r2SCAN + spin-orbit coupling gives electrons in the conduction band of T2-MgAl2C2 a Seebeck coefficient at 900 K (doping 1e+18 per cm³) of -674 μV/K, a Seebeck coefficient at 900 K (doping 1e+19 per cm³) of -476 μV/K, a Seebeck coefficient at 900 K (doping 1e+20 per cm³) of -282 μV/K and a Seebeck coefficient at 900 K (doping 1e+21 per cm³) of -113 μV/K.

r2SCAN+U predicts that terbium chromate(V) (TbCrO4) (space group I4_122, no. 98) has a mean on site force constant (Tb) of 207 N/m, a mean on site force constant (Cr) of 733 N/m and a mean on site force constant (O) of 232 N/m.